DFT results

We ran r2SCAN meta-GGA on an O atom (bonded to 1 In, 1 Ga and 1 Zn; 3.56 Å from the defect) at an O vacancy (charge +2; the missing O was bonded to 1 In, 1 Ga and 1 Zn; nearest metals Ga at 1.8 Å, Zn at 1.8 Å, In at 2.2 Å, Zn at 2.8 Å and Zn at 3.3 Å) in low-density amorphous InGaZnO4 (5.53 g/cm³) (remark: not checked against measurements; a learned potential made the glass; without the cell's charged background, about 0.2 eV higher per unit of positive charge; with the core hole its sign may differ) and found that its O 1s binding energy shift without final-state effects, relative to the O average in the defect-free film is -0.44 eV and its O 1s binding energy shift in the initial-state approximation, relative to the same atom without the defect is -0.18 eV.